DFT results

When a Cl atom (in Cl3Hf; bonded to Hf) of the adsorbed product of the step HfCl4 → HfCl3* + Cl* on W(110), with half a layer of O in threefold hollows (2×1) (coverage 0.88 per nm²) is calculated with r²SCAN+rVV10 (remark: the product may have lower forms), the bond length Cl-Hf is 2.33 Å and the height above the adsorbate-free surface's top heavy atom is 3.6 Å.
We ran r²SCAN+rVV10 on a Cl atom (bonded to Hf, and to Ti of the surface; one of 3 alike) of intact adsorbed HfCl4 on bare TiO₂ anatase (101) surface (adsorbed at a surface density of 0.86 × 10¹⁴ per cm²) and found that its bond length Cl-Hf is 2.56 Å, its bond length Cl-Ti (to the surface) is 2.48 Å and its height above the adsorbate-free surface's top heavy atom is 1.6 Å.